Computed values

compound & symmetry & case & theory & result \\
\hline
TiGeAs & P4/nmm, #129 & - & HISS+SOC & density of states N(E) averaged over approximately EF ± 0.2 eV 0.304 states/eV per atom \\
NbAu₂ & I4/mmm, #139 & - & hybrid DFT (HSE06) & density of states N(E) averaged over approximately EF ± 0.2 eV 0.472 states/eV per atom; average Fermi velocity 5.024 10⁵ m/s \\
AlLa & Pm-3m & on the lattice of MgLa & AM05 & density of states N(E) averaged over approximately EF ± 0.2 eV 0.443 states/eV per atom; average Fermi velocity 4.590 10⁵ m/s; direction-averaged Drude plasma frequency 3.055 eV; ⟨ρλ⟩ (orientational average) 31.84 10⁻¹⁶ Ω m² \\
fcc Ir & - & ε_[110] = +0.8%, uniaxial & hybrid DFT (HSE06) & density of states N(E) averaged over approximately EF ± 0.2 eV 0.725 states/eV per atom; average Fermi velocity 9.502 10⁵ m/s \\
ReB2-type RuB2 & P63/mmc & +1% uniaxial strain along [0001] & DFT (r2SCAN) & density of states N(E) averaged over approximately EF ± 0.2 eV 0.345 states/eV per atom; strain energy per atom 2.100 meV/atom; stress along the uniaxial loading direction (positive for tension) 7.654 GPa \\
TaSi & Pnma, #62 & ε_[001] = +0.5%, uniaxial & DFT (r2SCAN) & density of states N(E) averaged over approximately EF ± 0.2 eV 0.464 states/eV per atom; strain energy per atom 0.408 meV/atom; stress along the uniaxial loading direction (positive for tension) 1.715 GPa \\
L21 Co₂FeSn & - & - & DFT-LDA & density of states N(E) averaged over approximately EF ± 0.2 eV 1.621 states/eV per atom; average Fermi velocity 1.703 10⁵ m/s; spin polarization ratio near the Fermi energy -74.31 %; max. atomic spin moment ms 2.629 Bohr magnetons \\
LaPtPb₃ & I4mm, #107 & - & hybrid DFT (HSE06) & density of states N(E) averaged over approximately EF ± 0.2 eV 0.289 states/eV per atom \\